## ZrOsAs in P-62m
PET-OMAD-S (machine-learned potential) results
formation energy: -0.68 eV per atom

## TaAlB in Cmcm
r2SCAN+SOC results
remark: doubtful: it includes the strain energy of another functional's geometry
formation energy: -0.55 eV per atom

## Y3Ni2Si2 in Immm
GGA-PBEsol results
formation energy: -0.73 eV per atom

## Ru3Cu2Al5 in P2/m
r2SCAN+rVV10 results
remark: doubtful: it includes the strain energy of another functional's geometry
formation energy: -0.62 eV per atom

## Ge2SnSiC6 in Cm
r²SCAN results
formation energy: 0.80 eV per atom

## BeZnS2 in Pmn21
PBEsol+D3 results
formation energy: -1.01 eV per atom

## Ca3SiO in Imma
HSE results
formation energy: -1.51 eV per atom

## CaTl2Br4 in C2/m
r2SCAN+SOC results
remark: doubtful: it includes the strain energy of another functional's geometry
formation energy: -1.60 eV per atom